Calculated properties

Compound, Space group, Case, Theory, Remark, Result
Tl2ReCl2Br4(1 1 0) surface, C2/m, film thickness 5.7 Å, r²SCAN, not the ground state, net magnetic moment μ 0.33 Bohr magnetons per atom
YP5, P21/m, "(001) surface, 15.5 Å film", PET-OMat-S+D3(BJ) (machine-learned potential), -, γ_surf 1.61 J m-2
SrLa2Sn2(1 0 0) surface, P4/mbm, film thickness 9.0 Å, r²SCAN, -, workfunction 2.63 eV
SnGeSSe3, Cm, "sheet, 1 layer", r2SCAN+D3(BJ), -, mean nearest-neighbour distance 2.540 Å; distance between the outermost atomic planes 3.215 Å; lattice parameter along the a axis 3.678 Å; unit-cell parameter b 12.66 Å